Computed values

r²SCAN+rVV10 predicts that the reaction MoF6 → MoF5* + F* on O-precovered Ru(0001) (θ = 0.25 ML, hcp hollows, 2×2 structure) (surface cell area 1.01 nm²) (remark: not checked against measurements; a structure isn't fully relaxed) has a ΔE$_{rxn}$ (separated reactants → adsorbed products, surface annealed) of -1.95 eV.
rev-vdW-DF2 predicts that the reaction acac* + H2O* → Hacac* + OH* on Mo(321) (Hacac: acetylacetone (enol), acac: acetylacetonate) (remark: not checked against measurements) has a reaction energy at infinite separation of the adsorbed species of -0.45 eV.